Relaxed structures from a DFT study of interstitial C near the interface of SiO2 on 4H-SiC(1-100)

They can include metastable forms and reference structures, such as a clean host or a free molecule. Learned potentials proposed many of the starting structures, and made any amorphous part.

A periodic cell (C81H4O69Si112, charge -2), relaxed in r2SCAN:
266
Lattice="12.3112 0 0 0 10.0772 0 -0.1149 0.7693 25.09" pbc="T T T"
C 7.762 7.083 0.145
C 4.57 7.202 0.069
Si 7.63 5.173 0.177
Si 4.537 5.284 0.156
C 1.491 7.194 0.22
H 3.04 10.042 0.173
Si 10.759 5.149 0.342
Si 1.486 5.301 0.311
C 10.755 7.042 0.33
Si 6.128 7.784 0.945
C 6.08 4.581 1.026
Si 6.102 2.706 1.118
Si 3.036 2.788 1.13
C 9.165 4.551 1.105
Si 3.061 7.768 1.126
Si 9.228 7.764 1.15
C 6.166 9.668 1.116
C 9.203 9.662 1.15
Si 9.19 2.71 1.213
Si 12.3 2.659 1.165
C -0.002 4.545 1.17
C 3.043 4.686 1.173
Si 12.281 7.765 1.181
C 3.049 9.637 1.194
C 12.239 9.646 1.188
Si 1.507 0.199 2.049
Si 4.604 0.203 2.023
C 1.534 2.094 2.033
C 4.562 2.107 1.998
C 7.638 2.092 2.033
Si 7.67 0.212 2.054
Si 10.725 0.191 2.096
C 10.747 2.089 2.068
C 6.082 7.129 2.66
Si 6.142 5.245 2.88
Si 9.179 5.215 2.915
C 3.057 7.147 2.912
C 9.226 7.118 2.886
C 12.287 7.11 2.938
Si 12.29 5.21 2.955
Si 3.063 5.263 2.951
Si 7.592 7.778 3.574
Si 1.525 2.714 3.827
Si 4.595 2.722 3.804
Si 7.668 2.705 3.815
Si 10.743 2.712 3.842
C 1.523 4.604 3.842
C 4.603 4.616 3.802
C 7.675 4.563 3.78
C 10.739 4.602 3.812
Si 1.518 7.748 3.829
Si 4.638 7.737 3.805
Si 10.733 7.734 3.842
C 1.509 9.64 3.826
C 4.609 9.635 3.801
C 10.748 9.622 3.848
C 7.688 9.651 3.794
Si 3.066 0.181 4.706
Si 6.144 0.162 4.705
Si 9.214 0.169 4.731
Si 12.287 0.187 4.731
C -0.022 2.088 4.717
C 3.058 2.084 4.703
C 6.129 2.071 4.686
C 9.211 2.066 4.714
C 7.077 6.99 5.014
Si 1.51 5.231 5.628
Si 10.726 5.226 5.609
Si 4.597 5.252 5.594
Si 7.599 5.293 5.61
C 1.489 7.125 5.615
C 4.494 7.125 5.616
C 10.767 7.123 5.621
C 7.834 6.999 6.324
Si -0.029 2.718 6.498
Si 3.053 2.707 6.482
Si 6.13 2.705 6.461
Si 9.222 2.706 6.492
C 3.05 4.591 6.505
C 6.092 4.568 6.487
C 9.222 4.565 6.474
C 12.274 4.603 6.507
Si -0.026 7.744 6.51
Si 3.019 7.74 6.504
Si 6.136 7.706 6.472
C -0.019 9.635 6.511
C 3.044 9.634 6.493
C 6.147 9.614 6.477
C 9.257 9.66 6.523
Si 9.338 7.782 6.66
C 4.594 2.062 7.337
C 1.502 2.084 7.373
C 7.674 2.069 7.355
C 10.77 2.093 7.419
Si 4.605 10.241 7.354
Si 7.68 10.241 7.368
Si 1.514 10.269 7.386
Si 10.774 10.287 7.416
Si 6.119 5.247 8.233
Si 9.209 5.25 8.243
Si 3.055 5.224 8.291
Si 12.261 5.23 8.294
C -0.031 7.125 8.316
C 3.039 7.119 8.303
C 6.065 7.117 8.331
C 9.297 7.131 8.422
Si 1.491 2.703 9.14
Si 4.597 2.704 9.083
Si 7.669 2.715 9.111
C 7.659 4.604 9.099
Si 7.663 7.734 9.142
C 4.589 9.617 9.143
Si 10.758 2.724 9.198
C 1.49 4.59 9.171
C 4.604 4.588 9.188
C 10.731 4.607 9.23
Si 1.512 7.745 9.177
Si 4.589 7.729 9.191
C 1.503 9.634 9.177
C 7.684 9.627 9.154
C 10.775 9.647 9.209
Si 10.773 7.756 9.273
C 3.054 2.049 9.931
C 6.116 2.069 9.965
C 9.199 2.08 10.031
Si 3.062 10.23 10.021
Si 6.133 10.259 9.994
C -0.007 2.105 10.135
Si -0.015 10.281 10.105
Si 9.217 10.271 10.051
Si 7.652 5.242 10.841
Si 1.485 5.239 10.933
Si 4.644 5.221 10.99
Si 10.723 5.261 11.032
C 1.516 7.13 10.966
C 4.641 7.114 10.989
C 7.677 7.136 10.966
C 10.739 7.153 11.078
Si 3.038 2.702 11.621
Si 6.074 2.677 11.709
Si 9.21 2.689 11.794
C 3.032 4.586 11.772
C 9.123 4.565 11.785
Si 3.101 7.695 11.817
Si 6.168 7.797 11.847
C 3.071 9.571 11.821
C 6.139 9.674 11.776
Si -0.011 2.76 11.943
C 6.21 4.549 11.867
Si -0.013 7.766 11.865
Si 9.173 7.813 11.896
C -0.014 9.631 11.914
C 9.221 9.694 11.857
C -0.042 4.653 11.955
C 4.523 2.091 12.6
C 7.606 2.117 12.641
C 1.617 2.054 12.669
C 10.734 2.092 12.731
Si 1.57 10.232 12.702
Si 4.596 10.277 12.66
Si 7.648 10.33 12.681
Si 10.759 10.297 12.798
O 8.702 4.944 13.164
O 3.241 6.921 13.283
O -0.013 7.113 13.378
Si 7.156 4.447 13.518
Si 2.983 5.322 13.474
O 6.368 7.503 13.492
O 8.97 7.569 13.542
Si 0.096 5.504 13.633
H 10.656 2.484 13.754
O 7.313 2.837 13.899
O 2.136 2.509 13.977
Si 3.779 2.769 14.129
H 4.631 9.831 14.071
O 1.563 5.203 14.238
O 1.712 9.739 14.247
O 7.605 9.729 14.208
Si 7.645 8.099 14.346
O 4.011 4.397 14.351
O 10.818 9.836 14.384
O 11.376 5.1 14.817
O 6.659 5.116 14.876
O 4.216 2.072 15.501
Si 1.753 9.011 15.676
O 2.786 7.753 15.753
O 7.638 7.814 15.947
Si 11.18 9.412 15.902
O 0.233 8.53 15.994
Si 11.327 4.69 16.373
Si 6.109 5.165 16.383
O 11.009 3.103 16.46
O 5.076 6.417 16.455
O 9.956 8.662 16.615
O 11.491 0.616 16.827
Si 3.989 7.535 16.826
O 2.276 10.103 16.773
Si 4.197 2.842 16.921
O 5.48 3.796 16.98
O 2.948 3.858 17.09
O 10.118 5.463 17.1
O 4.626 9.035 17.098
O 0.438 4.932 17.154
Si 8.501 8.35 17.242
O 7.41 5.276 17.294
Si 11.686 2.042 17.475
O 0.929 2.422 17.712
Si 3.59 10.155 17.731
Si 1.528 3.926 17.837
O 4.17 1.581 17.949
Si 8.794 5.54 18.027
O 7.777 9.646 17.956
O 3.252 7.104 18.211
O 8.67 7.15 18.36
O 11.026 2.175 18.937
O 8.905 4.365 19.158
O 3.198 9.592 19.203
O 1.816 4.325 19.374
Si 8.038 10.207 19.49
Si 3.358 8.009 19.554
O 9.617 9.807 19.587
O 7.901 1.788 19.772
O 4.858 7.767 20.093
Si 8.565 3.248 20.322
O 11.738 8.171 20.293
Si 11.284 2.168 20.538
O 2.123 7.584 20.477
O 7.04 9.317 20.462
Si 10.703 9.373 20.706
Si 1.212 4.345 20.876
O 11.56 0.644 21.017
O 0.198 3.093 21.018
O 0.394 5.745 21.041
O 9.904 2.783 21.113
Si 0.632 7.351 21.056
Si 6.128 8.067 21.05
O 6.949 6.676 21.221
O 7.774 4.176 21.423
O 2.439 4.144 21.94
O 9.706 8.952 21.89
Si 7.816 5.648 22.152
O 9.269 6.409 22.298
O 0.616 7.919 22.548
O 5.465 8.354 22.482
Si 9.411 7.875 23.03
O 2.909 9.013 23.05
Si 2.744 4.508 23.497
Si 1.398 8.809 23.636
Si 4.443 8.95 23.568
O 4.1 5.407 23.731
O 7.331 5.471 23.69
O 0.756 10.32 23.669
O 4.969 10.508 23.688
O 7.648 0.916 23.834
O 8.026 8.226 23.834
O 10.498 0.879 23.865
O 1.461 5.434 23.891
H 10.721 5.498 24.021
O 10.691 8.116 23.995
Si 6.164 1.137 24.53
Si 11.979 1.048 24.569
Si 9.073 1.218 24.587
O 2.849 3.26 24.564
O 5.949 2.745 24.714
O -0.092 2.666 24.765
O 9.097 2.84 24.793

A periodic cell (C81H4O69Si112, charge -1, net moment 1 μB), relaxed in r2SCAN:
266
Lattice="12.3112 0 0 0 10.0772 0 -0.1149 0.7693 25.09" pbc="T T T"
Si 4.526 5.284 0.146
C 7.752 7.083 0.142
C 4.561 7.202 0.066
Si 7.622 5.172 0.166
C 1.479 7.193 0.215
H 3.026 10.044 0.166
Si 10.75 5.148 0.337
Si 1.476 5.3 0.303
C 10.744 7.04 0.334
Si 6.118 7.785 0.936
C 6.071 4.583 1.022
Si 6.092 2.706 1.111
Si 3.025 2.789 1.121
C 9.154 4.551 1.105
Si 3.047 7.769 1.108
Si 9.216 7.765 1.146
C 6.155 9.669 1.112
C 9.191 9.662 1.15
Si 9.181 2.709 1.209
Si 12.291 2.659 1.159
C 12.3 4.545 1.167
C 3.034 4.686 1.169
Si 12.272 7.766 1.176
C 3.037 9.638 1.187
C 12.229 9.646 1.185
Si 1.496 0.201 2.04
Si 4.593 0.208 2.009
Si 7.658 0.213 2.045
C 1.526 2.095 2.029
C 4.553 2.11 1.993
C 7.628 2.092 2.032
Si 10.716 0.192 2.09
C 10.738 2.09 2.067
C 6.073 7.131 2.663
Si 6.128 5.236 2.863
Si 9.171 5.21 2.909
Si 12.282 5.209 2.948
Si 3.051 5.259 2.941
C 3.042 7.146 2.901
C 9.206 7.116 2.894
C 12.273 7.109 2.938
Si 7.579 7.792 3.553
Si 1.515 2.714 3.82
Si 4.582 2.72 3.795
Si 7.659 2.697 3.81
Si 10.736 2.711 3.837
C 1.515 4.604 3.838
C 4.595 4.615 3.796
C 7.663 4.558 3.777
C 10.73 4.603 3.811
Si 4.607 7.746 3.765
Si 10.724 7.736 3.84
Si 1.506 7.751 3.821
C 1.5 9.641 3.82
C 4.597 9.639 3.792
C 10.737 9.622 3.847
C 7.671 9.651 3.797
Si 3.054 0.186 4.698
Si 6.13 0.173 4.697
Si 9.207 0.17 4.729
Si 12.28 0.189 4.726
C 3.05 2.086 4.698
C 6.118 2.072 4.686
C 9.202 2.066 4.713
C 12.282 2.089 4.714
C 7.139 6.947 5.022
Si 1.507 5.23 5.621
Si 4.595 5.238 5.582
Si 7.589 5.23 5.614
Si 10.725 5.223 5.605
C 1.5 7.125 5.608
C 4.535 7.128 5.587
C 10.758 7.123 5.624
C 7.842 6.978 6.272
Si -0.031 2.719 6.494
Si 3.048 2.708 6.477
Si 6.121 2.695 6.463
Si 9.221 2.7 6.492
C 3.05 4.597 6.498
C 6.082 4.56 6.49
C 9.218 4.565 6.476
C 12.272 4.606 6.504
Si -0.021 7.746 6.511
Si 3.032 7.747 6.492
Si 6.098 7.718 6.515
C -0.021 9.636 6.507
C 3.046 9.635 6.484
C 6.148 9.611 6.474
C 9.249 9.665 6.525
Si 9.347 7.8 6.671
C 4.589 2.062 7.336
C 1.501 2.087 7.369
C 7.669 2.073 7.357
C 10.767 2.096 7.416
Si 4.598 10.247 7.357
Si 1.514 10.271 7.384
Si 7.682 10.254 7.377
Si 10.776 10.29 7.419
Si 6.124 5.233 8.238
Si 3.059 5.225 8.288
Si 9.215 5.246 8.253
Si 12.265 5.231 8.294
C -0.025 7.126 8.312
C 3.055 7.122 8.288
C 6.097 7.118 8.32
C 9.297 7.135 8.415
Si 1.494 2.705 9.14
Si 4.598 2.705 9.086
Si 7.671 2.715 9.119
C 7.663 4.605 9.102
C 4.596 9.62 9.139
Si 10.762 2.725 9.2
C 1.495 4.593 9.165
C 4.608 4.592 9.185
C 10.736 4.61 9.229
Si 1.521 7.747 9.172
Si 4.6 7.736 9.187
Si 7.682 7.743 9.172
C 1.509 9.636 9.171
C 7.688 9.631 9.157
C 10.778 9.649 9.207
Si 10.781 7.758 9.274
C 3.057 2.051 9.93
C 6.118 2.072 9.967
C 9.202 2.084 10.032
Si 3.066 10.234 10.022
Si 6.136 10.264 10.001
C -0.003 2.107 10.132
Si -0.01 10.284 10.106
Si 9.224 10.276 10.058
Si 7.656 5.24 10.849
Si 1.491 5.24 10.932
Si 4.649 5.221 10.993
Si 10.73 5.263 11.037
C 1.525 7.132 10.957
C 4.655 7.115 10.974
C 7.685 7.136 10.97
C 10.744 7.155 11.072
Si 3.042 2.704 11.624
Si 6.077 2.679 11.716
Si 9.216 2.691 11.801
C 3.038 4.589 11.767
C 9.129 4.567 11.787
Si 3.109 7.698 11.81
C 3.078 9.572 11.815
C 6.144 9.677 11.776
Si -0.005 2.762 11.945
C 6.214 4.551 11.868
Si -0.005 7.77 11.861
Si 6.175 7.801 11.851
Si 9.183 7.817 11.904
C -0.008 9.634 11.909
C 9.227 9.696 11.857
C -0.035 4.656 11.952
C 4.526 2.092 12.601
C 7.611 2.119 12.642
C 1.621 2.055 12.668
C 10.74 2.094 12.731
Si 1.576 10.233 12.704
Si 4.599 10.279 12.663
Si 7.654 10.331 12.686
Si 10.767 10.298 12.803
O 8.704 4.947 13.162
O 3.261 6.923 13.269
O -0.007 7.115 13.37
Si 7.16 4.45 13.527
Si 2.993 5.326 13.474
O 6.374 7.501 13.488
O 8.974 7.569 13.542
Si 0.101 5.507 13.636
H 10.664 2.485 13.755
O 7.315 2.838 13.898
O 2.139 2.515 13.973
Si 3.783 2.77 14.134
H 4.634 9.828 14.071
O 1.572 5.212 14.232
O 1.72 9.734 14.242
O 7.609 9.727 14.208
O 4.02 4.399 14.344
Si 7.649 8.097 14.352
O 10.822 9.832 14.38
O 11.379 5.101 14.811
O 6.66 5.12 14.879
O 4.22 2.071 15.501
O 2.79 7.751 15.746
Si 1.756 9.008 15.676
O 7.639 7.811 15.948
Si 11.182 9.41 15.903
O 0.235 8.526 15.986
Si 11.327 4.689 16.37
Si 6.109 5.165 16.39
O 11.011 3.102 16.452
O 5.075 6.415 16.455
O 9.954 8.663 16.609
O 11.495 0.616 16.82
Si 3.987 7.533 16.828
O 2.277 10.103 16.769
Si 4.199 2.84 16.925
O 5.483 3.793 16.979
O 2.949 3.856 17.084
O 0.441 4.932 17.144
O 10.117 5.462 17.093
O 4.625 9.032 17.1
Si 8.502 8.35 17.245
O 7.411 5.278 17.296
Si 11.687 2.041 17.471
O 0.929 2.423 17.709
Si 3.588 10.153 17.733
Si 1.529 3.926 17.831
O 4.17 1.578 17.95
Si 8.797 5.54 18.027
O 7.773 9.645 17.952
O 3.244 7.102 18.208
O 8.676 7.15 18.361
O 11.022 2.171 18.931
O 8.908 4.366 19.159
O 3.191 9.59 19.203
O 1.814 4.328 19.367
Si 8.03 10.208 19.486
Si 3.348 8.006 19.552
O 9.609 9.805 19.586
O 7.895 1.789 19.769
O 4.846 7.763 20.096
Si 8.563 3.246 20.317
O 11.726 8.166 20.291
Si 11.28 2.165 20.531
O 2.112 7.584 20.477
O 7.031 9.318 20.458
Si 10.696 9.373 20.702
Si 1.206 4.342 20.865
O 0.196 3.088 21.012
O 0.387 5.74 21.039
Si 0.621 7.346 21.049
Si 6.121 8.068 21.043
O 11.555 10.718 21.016
O 9.901 2.779 21.11
O 6.945 6.678 21.221
O 7.773 4.174 21.422
O 2.433 4.142 21.933
O 9.701 8.956 21.893
Si 7.809 5.645 22.145
O 9.26 6.409 22.307
O 0.6 7.912 22.546
O 5.464 8.355 22.481
Si 9.401 7.878 23.027
O 2.899 9.006 23.049
Si 2.735 4.505 23.485
Si 1.385 8.806 23.624
Si 4.434 8.948 23.556
O 4.091 5.405 23.729
O 7.32 5.469 23.687
O 0.748 10.318 23.668
O 4.953 10.508 23.688
O 7.637 0.915 23.832
O 8.017 8.233 23.838
O 10.487 0.878 23.865
O 1.453 5.429 23.888
H 10.709 5.495 24.018
O 10.675 8.12 24.004
Si 6.153 1.137 24.52
Si 11.97 1.048 24.56
Si 9.062 1.218 24.579
O 2.842 3.26 24.56
O 5.94 2.745 24.712
O -0.103 2.666 24.762
O 9.085 2.839 24.792

A periodic cell (C81H4O69Si112, charge +2), relaxed in r2SCAN:
266
Lattice="12.3112 0 0 0 10.0772 0 -0.1149 0.7693 25.09" pbc="T T T"
Si 4.511 5.319 0.138
C 4.579 7.233 0.112
H 3.002 10.065 0.149
Si 7.609 5.207 0.157
C 7.744 7.113 0.176
C 1.473 7.214 0.21
Si 10.741 5.18 0.323
Si 1.472 5.325 0.278
C 10.728 7.071 0.355
C 6.06 4.625 1.035
Si 6.132 7.822 0.986
Si 6.072 2.745 1.104
Si 12.286 2.68 1.132
Si 3.011 2.82 1.098
C 9.143 4.586 1.115
C 12.293 4.566 1.15
Si 3.036 7.798 1.089
C 6.136 9.707 1.111
C 9.166 9.698 1.15
Si 9.171 2.743 1.197
C 3.023 4.713 1.165
Si 9.197 7.803 1.165
Si 12.272 7.793 1.153
C 3.019 9.666 1.173
C 12.214 9.669 1.174
Si 1.478 0.224 2.018
Si 4.567 0.247 1.983
Si 7.627 0.263 2.018
C 1.514 2.117 2.018
C 4.536 2.144 1.988
C 10.726 2.104 2.049
C 7.613 2.155 2.045
Si 10.702 0.213 2.061
Si 6.086 5.269 2.838
C 6.107 7.167 2.795
Si 12.291 5.229 2.908
Si 3.034 5.285 2.92
Si 9.171 5.258 2.885
C 12.271 7.133 2.924
C 3.035 7.172 2.891
C 9.182 7.156 2.946
Si 4.574 7.797 3.746
Si 7.597 7.85 3.67
Si 1.503 2.728 3.797
Si 10.743 2.714 3.797
Si 4.549 2.752 3.774
Si 7.621 2.772 3.805
C 1.504 4.621 3.829
C 4.577 4.644 3.791
C 10.728 4.594 3.768
C 7.634 4.674 3.798
Si 1.506 7.77 3.805
Si 10.738 7.759 3.815
C 1.477 9.656 3.808
C 4.566 9.682 3.778
C 7.615 9.713 3.772
C 10.697 9.651 3.853
Si 9.137 0.26 4.638
Si 3.022 0.212 4.684
Si 6.077 0.249 4.671
Si 12.261 0.195 4.706
C 3.032 2.108 4.692
C 6.095 2.137 4.678
C 12.269 2.09 4.7
C 9.181 2.155 4.708
Si 10.884 5.144 5.515
C 4.584 7.154 5.545
C 7.593 7.37 5.502
Si 1.535 5.227 5.607
Si 4.582 5.258 5.567
Si 7.634 5.326 5.557
C 10.95 7.011 5.56
C 1.554 7.124 5.598
C 8.63 8.186 6.149
Si 6.108 2.752 6.443
C 9.031 9.572 6.378
Si -0.027 2.663 6.485
Si 3.034 2.719 6.467
Si 9.207 2.728 6.494
C 0 4.546 6.514
C 3.068 4.607 6.494
C 6.137 4.654 6.455
C 9.25 4.806 6.513
Si 0.06 7.737 6.518
Si 3.065 7.761 6.484
Si 6.029 7.841 6.477
C 3.023 9.648 6.471
C 12.257 9.615 6.486
C 6.066 9.703 6.462
Si 9.626 6.906 6.766
C 4.583 2.116 7.329
C 7.657 2.132 7.35
Si 4.543 0.226 7.362
Si 7.574 0.241 7.366
C 1.497 2.067 7.367
C 10.718 2.05 7.384
Si 10.703 10.181 7.38
Si 1.492 10.258 7.386
Si 6.127 5.241 8.242
C 6.172 7.137 8.219
Si -0.019 5.193 8.305
Si 3.069 5.223 8.29
C -0.012 7.096 8.305
C 3.083 7.119 8.267
Si 9.232 5.126 8.462
C 9.295 6.988 8.516
Si 1.498 2.683 9.145
Si 4.595 2.713 9.095
C 7.634 4.566 9.136
C 4.597 9.621 9.116
C 7.689 9.635 9.116
Si 7.654 2.689 9.158
Si 10.769 2.653 9.216
C 1.513 4.574 9.165
C 4.624 4.601 9.173
Si 1.545 7.73 9.179
Si 4.633 7.738 9.153
Si 7.685 7.747 9.177
C 1.507 9.615 9.159
C 10.75 9.605 9.179
C 10.78 4.535 9.262
Si 10.807 7.725 9.299
C 3.062 2.042 9.925
C 6.107 2.059 9.971
C 9.198 2.06 10.036
Si 3.065 10.221 10.027
Si 6.125 10.256 10.007
C 0.001 2.067 10.123
Si -0.008 10.249 10.102
Si 9.217 10.257 10.064
Si 1.507 5.222 10.946
Si 7.647 5.23 10.894
C 1.542 7.114 10.949
C 4.683 7.11 10.93
Si 4.661 5.216 11.002
C 7.688 7.131 10.953
Si 10.756 5.232 11.087
C 10.758 7.128 11.075
Si 3.051 2.69 11.633
Si 6.074 2.666 11.74
Si 9.22 2.67 11.822
C 9.135 4.55 11.799
C 3.055 4.578 11.76
Si 3.131 7.688 11.795
C 3.086 9.558 11.802
C 6.149 9.666 11.765
C 9.229 9.678 11.846
C 6.213 4.541 11.883
Si 0.014 7.753 11.871
Si 6.181 7.797 11.854
Si 9.19 7.804 11.914
C -0.006 9.614 11.894
Si 0.003 2.737 11.958
C -0.01 4.632 11.964
C 4.527 2.074 12.604
C 7.613 2.103 12.646
C 1.629 2.035 12.666
C 10.747 2.074 12.732
Si 1.583 10.211 12.711
Si 4.602 10.265 12.669
Si 7.656 10.315 12.692
Si 10.773 10.277 12.813
O 8.705 4.928 13.165
O 3.314 6.911 13.239
O 0.007 7.096 13.364
Si 3.023 5.32 13.481
O 6.382 7.482 13.473
O 8.968 7.545 13.532
Si 7.162 4.434 13.564
Si 0.121 5.492 13.665
H 10.677 2.463 13.759
O 7.313 2.816 13.899
O 2.14 2.512 13.96
H 4.644 9.796 14.067
Si 3.786 2.755 14.152
O 1.603 5.218 14.231
O 1.727 9.695 14.229
O 7.609 9.704 14.199
O 4.046 4.381 14.328
Si 7.648 8.075 14.368
O 10.823 9.802 14.37
O 11.385 5.077 14.807
O 6.669 5.115 14.899
O 4.221 2.052 15.507
O 2.787 7.726 15.744
Si 1.755 8.984 15.686
Si 11.18 9.397 15.913
O 7.634 7.797 15.953
O 0.228 8.507 15.971
Si 11.318 4.676 16.381
Si 6.104 5.156 16.42
O 11.003 3.09 16.451
O 5.062 6.398 16.453
O 9.938 8.661 16.597
O 11.501 0.611 16.804
Si 3.978 7.515 16.843
O 2.274 10.092 16.757
Si 4.196 2.824 16.94
O 5.485 3.771 16.976
O 2.947 3.844 17.073
O 0.44 4.927 17.129
O 10.103 5.456 17.081
O 4.613 9.015 17.106
O 7.401 5.279 17.322
Si 8.496 8.349 17.259
Si 11.685 2.033 17.472
O 0.926 2.418 17.705
Si 3.577 10.139 17.738
Si 1.526 3.921 17.823
O 4.162 1.561 17.957
Si 8.797 5.54 18.038
O 7.76 9.644 17.953
O 3.238 7.086 18.224
O 8.68 7.15 18.369
O 11.019 2.156 18.931
O 8.914 4.375 19.176
O 3.164 9.579 19.203
O 1.803 4.337 19.357
Si 8.013 10.219 19.485
Si 3.322 8 19.562
O 9.589 9.803 19.591
O 7.887 1.797 19.777
O 4.811 7.769 20.141
Si 8.565 3.248 20.324
O 11.685 8.155 20.316
Si 11.278 2.161 20.531
O 2.083 7.587 20.489
O 7.012 9.328 20.462
Si 10.673 9.38 20.707
Si 1.194 4.341 20.851
O 0.199 3.079 21.016
Si 0.593 7.338 21.049
Si 6.109 8.08 21.044
O 11.544 10.715 21.03
O 9.901 2.777 21.119
O 0.368 5.732 21.055
O 6.937 6.692 21.232
O 7.784 4.182 21.445
O 2.433 4.155 21.921
O 9.674 8.993 21.917
Si 7.797 5.656 22.144
O 9.235 6.438 22.363
O 5.49 8.368 22.514
O 0.579 7.909 22.557
Si 9.369 7.918 23.041
O 2.907 8.99 23.074
Si 2.734 4.526 23.456
Si 1.378 8.815 23.601
Si 4.447 8.966 23.558
O 4.084 5.438 23.735
O 7.293 5.492 23.701
O 0.751 10.332 23.668
O 4.927 10.538 23.696
O 7.618 0.948 23.827
O 10.473 0.907 23.865
O 1.451 5.444 23.881
O 7.997 8.291 23.889
H 10.681 5.517 24.01
O 10.639 8.167 24.035
Si 11.963 1.069 24.531
Si 6.133 1.169 24.499
Si 9.046 1.25 24.556
O 2.843 3.287 24.552
O -0.108 2.686 24.749
O 5.933 2.778 24.72
O 9.059 2.87 24.792
